Computed values

crystal & symmetry & system & theory & remark & result \\
\hline
Ta2C (ditantalum carbide) & P-3m1, #164 & Au diffusion via vacancies, Ta-site species + V_Ta pair, chemical-potential range cut off by elemental precipitation or spontaneous vacancies, stability against other compounds not imposed & PBEsol on r²SCAN geometries & the same calculation in r2SCAN missed its lab check; diffusion in real samples may be far faster & Ea for diffusion, equilibrium cv, Ta-rich 7.53 eV; Ea for diffusion, equilibrium cv, C-rich 6.53 eV \\
VN (vanadium(III) nitride) & P-6m2, #187 & Ge diffusion via vacancies, at a V lattice site with a paired V vacancy, rich limits bounded by the pure elements or by spontaneously forming vacancies, no competing compounds included & RPBE on r²SCAN geometries & the same calculation in r2SCAN missed its lab check; a structure wasn't relaxed in its final electronic state; diffusion in real samples may be far faster & Ea for diffusion, equilibrium cv, V-rich 6.16 eV; Ea for diffusion, equilibrium cv, N-rich 4.22 eV \\